Calculated properties

Co2N (Pnnm, orthorhombic), +3.6% shear strain between [001] and [100]
functional: DFT (r2SCAN)
mean NN distance: 1.862 Å
min. Co–1NN distance: 1.862 Å
first-shell Co bond distance (max.): 1.892 Å

Si5Sn (P3m1, trigonal)
functional: DFT (r2SCAN)
remark: without LO-TO splitting
ω_max(Γ): 493 cm⁻¹

Hg5Se2Te3 (I-4m2, tetragonal)
functional: PET-OMAD-S (machine-learned potential)
remark: without LO-TO splitting
ω_max(Γ): 153 cm⁻¹

NbHfPb2O6 (R3m, rhombohedral)
functional: DFT (r2SCAN)
formation energy per atom: -2.4 eV per atom

Pb3SnSTe3 (R3m), +1% uniaxial strain along [0001]
functional: DFT (r2SCAN)
remark: without LO-TO splitting
ω_max(Γ): 184 cm⁻¹

WMnSr2O6 (I4/m, tetragonal)
functional: PBEsol+DMFT
remark: not the ground state
calculated bandgap energy: 2.3 eV

Na2BrF (P4/mmm, tetragonal)
functional: DFT (r2SCAN)
remark: doubtful: the cell and its end members may not have kept one structure
excess enthalpy over a mechanical mixture of Fm-3m NaF and Fm-3m NaBr: 231.1 meV per atom

MoSe3 (Imma, orthorhombic)
functional: DFT (PBEsol)
V/N: 22 Å^3/atom

AgK3Br3I (Cm, monoclinic)
functional: PET-OMat-S (machine-learned potential)
formation energy per atom: -1.4 eV per atom

TiS2 (P21/c, monoclinic)
functional: PBEsol+DMFT
max. long-lived d moment (PM state): 0.000 Bohr magnetons
largest instantaneous d-shell magnetic moment: 1.433 Bohr magnetons

1T-HfS2 (P-3m1)
functional: GW (G0W0@r2SCAN)
calculated direct gap E_g,dir: 3.059 eV

Zn3CdO4 (P-4m2, tetragonal)
functional: MACE-MPA-0 (machine-learned potential)
lowest Γ-point phonon frequency excluding acoustic modes (imaginary reported as negative): 66.21 cm⁻¹